First-principles data

MoO3, sheet, +2% biaxial strain in its plane by DFT-PBEsol -> strain-induced change in total energy 6.307 meV/atom, avg. in-plane σ$_{2D}$ (tension > 0) 2.982 N/m
Mg4Ni3 in C2/m, -1.5% biaxial strain in the (001) plane by DFT-PBEsol -> unit-cell parameter a 9.704 Å, b-axis length 4.146 Å, cell length c 5.998 Å, mass density 4.137 g/cm^3, nearest-neighbor distance averaged over all atoms 2.464 Å, shortest bond length from Ni to its first coordination sphere 2.331 Å